Computed values

Crystal & Space group & Case & Theory & Remark & Result & expt. \\
\hline
IrPt$_{4}$ & I4/m & - & DFT (r2SCAN) & - & calculated bandgap 0.00 eV & - \\
Al$_{5}$Cu$_{2}$Ru$_{3}$ & P2/m & - & DFT (PBEsol) & - & wavenumber of the lowest-lying optical phonon at the Brillouin zone centre (negative if imaginary) 124.4 cm^-1; electron-phonon mass enhancement parameter λ 0.175; electron MFP at 300 K 19.79 nm & - \\
Cu$_{5}$Pt & P4/mmm & - & DFT (r2SCAN) & - & (ρλ)_c 9.775 10⁻¹⁶ Ω m² & - \\
yttrium pentaphosphide & P2$_{1}$/m & - & MACE-MPA-0 (machine-learned potential) & without LO-TO splitting & highest-frequency Γ mode without LO–TO splitting 368 cm^-1 & - \\
strontium metatantalate & P4/mmm & - & hybrid DFT (HSE06) & without LO-TO splitting & highest-frequency Γ mode without LO–TO splitting 915 cm^-1 & - \\
HgTe$_{5}$Zn$_{4}$ & I-4m2 & under +1.2% shear between [100] and [001] & DFT (r2SCAN) & - & strain energy per atom 0.396 meV per atom; σ$_{shear}$ 0.355 GPa & - \\
AlBeGaSe$_{4}$ & I-4 & (001)-plane biaxial strain: +1.6% & hybrid DFT (HSE06) & - & cell length a 5.519 Å; lattice parameter c 10.52 Å; ρ 4.370 g/cm^3; ⟨d$_{NN}$⟩ 2.298 Å; shortest Al–X distance (X in the first shell) 2.415 Å; maximum distance from Al to its first-shell neighbors 2.415 Å & - \\
tungsten triselenide & Imma & - & DFT-LDA & - & average volume per atom 22.4 Å³/atom & - \\
Ge$_{3}$SSe$_{2}$Y$_{6}$ & C2/m & (001)-plane biaxial strain: +1.5% & DFT (PBEsol) & - & wavenumber of the lowest-lying optical phonon at the Brillouin zone centre (negative if imaginary) 97.50 cm^-1 & - \\
PtRu & P4/mmm & under +4.5% shear between [100] and [001] & vdW-DF-cx & - & wavenumber of the lowest-lying optical phonon at the Brillouin zone centre (negative if imaginary) 141.9 cm^-1 & - \\
BaGaAlSe4 & P4/nbm & - & DFT (r2SCAN) & - & static dielectric constant ε$_{0}$ 8.7 & - \\
ScLaNi4 & F-43m & - & hybrid DFT (HSE06) & doubtful: it includes the strain energy of another functional's geometry & formation energy from the elements -0.29 eV atom⁻¹ & - \\
Ag$_{3}$Na$_{3}$Sb$_{2}$ & R-3m & - & r²SCAN+SOC & - & calculated smallest direct gap 0.712 eV & - \\
Rb2NaCaF6 & Fm-3m & - & DFT-LDA & doubtful: a missing or small moment may come from starting with too little spin, or none & electronic DOS in a window of about ±0.2 eV centered on the Fermi energy 1.981 states/eV per atom & - \\
L12 MnPt3 & Pm-3m & +2% biaxial strain in the (111) plane, other dimensions held & hybrid DFT (HSE06) & - & net magnetization 1.29 μB/atom & unstrained MnPt3 (Cu3Au type, Pm-3m): saturation moment per atom 1.01 μB (0 K, ordered state) \\
CuRbSe$_{2}$Zn & Cmme & - & DFT-LDA & - & average volume per atom 24.0 Å³/atom & - \\